Computed values

formula, case, method, remark, result
interface model 2 of SiO₂ on Si(110), "Si dangling bond (backed by three Si, a centre of the Pb family) near the interface, 1.2 Å deep in Si, measured from interface 1", HSE06 hybrid DFT, one site in one model, "net spin moment (charge state -1) 0.00 μB; length of the Si atom's shortest bond, to Si (charge state -1) 2.364 Å; intrinsic atomic orbital (IAO) charge of the Si atom (charge state -1) -0.37 e"
complex of added H and an N dangling bond (two Si nearest neighbors) in the vicinity of the Si₃N₄/Si(001) interface, distance from interface 1 into the amorphous Si₃N₄: 3.1 Å, HSE06 hybrid DFT, one site in one model, net spin moment (charge state 0) 0.00 μB
an O vacancy with added S near the interface of amorphous HfO2 on amorphous InGa3Zn2O8, 0.7 Å into the amorphous InGa3Zn2O8 from interface 1, HSE06 hybrid DFT, one site in one model, "net spin moment (charge state +4) 0.00 μB; length of the S atom's shortest bond, to O (charge state +4) 1.561 Å; intrinsic atomic orbital (IAO) charge of the S atom (charge state +4) 0.86 e"
interstitial H near the interface of nitrided SiO2 on the polar faces of 4H-SiC, "1.1 Å into the amorphous SiO2 from interface 1, the Si face, (0001), of 4H-SiC against nitrided SiO2, bonded to 1 C at charge +2, bonded to 1 Si at charge -1", HSE06 hybrid DFT, one site in one model, "net spin moment (charge state +2) 1 μB; length of the H atom's shortest bond, to C (charge state +2) 1.086 Å; intrinsic atomic orbital (IAO) charge of the H atom (charge state +2) 0.21 e; largest Hirshfeld spin of one atom, on C (charge state +2) 0.68 μB"
"W substituting for Ga, with H added, near the a-Al₂O₃/a-InGa₃Zn₂O₈ interface", distance from interface 1 into the amorphous InGa₃Zn₂O₈: 0.6 Å, HSE06 hybrid DFT, one site in one model; the passivant doesn't stay bonded at the defect, net spin moment (charge state +4) 0.00 μB
O vacancy with added NH near the a-SiO₂/a-InGaZnO₄ interface, distance from interface 1 into the amorphous InGaZnO₄: 6.4 Å, HSE06 hybrid DFT, one site in one model, net spin moment (charge state 0) 0.00 μB
interstitial oxygen near the interface between amorphous HfO₂ and the underlying amorphous InGaZn₄O₇, "on the a-HfO₂ side, 1.2 Å from interface 1, bonds: 2 O at charge +2, 2 Hf and 1 Zn at charge -2", HSE06 hybrid DFT, one site in one model; its depth differs with its charge, "net spin moment (charge state +2) 0.00 μB; length of the O atom's shortest bond, to O (charge state +2) 1.397 Å; intrinsic atomic orbital (IAO) charge of the O atom (charge state +2) -0.01 e"
O vacancy near the interface of SiO₂ on Si₀.₇₅Ge₀.₂₅(001) strained to Si, "a-SiO₂ side, 0.7 Å from interface 2, site with 2 Si nearest neighbors", HSE06 hybrid DFT, one site in one model, "net spin moment (charge state +2) 0.00 μB; shortest distance across the vacancy, Si-Si (charge state +2) 4.74 Å"
vanadium atom replacing one molybdenum atom in a freestanding 2H-phase MoS₂ monolayer biaxially stretched by 4%, -, HSE06 hybrid DFT, "such sites, shapes and spins missed their lab check", "net spin moment (charge +1) 0.0 μB; distance from the V atom to its nearest neighbour, S (charge +1) 2.37 Å; net spin moment (charge 0) 1 μB; distance from the V atom to its nearest neighbour, S (charge 0) 2.40 Å; Bader charge of the V atom (charge 0) 1.50 e; net spin moment (charge -1) 0.0 μB"
one H2 molecule on free-standing monolayer 1H-WSe2 with one Se vacancy in the upper face, dissociated and chemisorbed, r²SCAN+rVV10, "one such state, which may not be the lowest", net spin moment 0.00 μB
"trivalent silicon center (nearest neighbors: two Si, one O) near the interface in HfO₂/Si(001) with an interfacial layer of nitrided SiO₂", "depth 0.4 Å in the Si, lower (001) face against SiO₂, interface 4", HSE06 hybrid DFT, one site in one model, "net spin moment (charge state -1) 0.00 μB; length of the Si atom's shortest bond, to O (charge state -1) 1.712 Å; intrinsic atomic orbital (IAO) charge of the Si atom (charge state -1) 0.23 e"
free-standing phosphorene monolayer with H at one P site, -, HSE06 hybrid DFT, "such sites, shapes and spins missed their lab check", "net spin moment (charge 0) 0.0 μB; distance from the H atom to its nearest neighbour, P (charge 0) 1.42 Å; Bader charge of the H atom (charge 0) -0.47 e; net spin moment (charge -1) 1 μB; distance from the H atom to its nearest neighbour, P (charge -1) 1.42 Å; Bader charge of the H atom (charge -1) -0.45 e"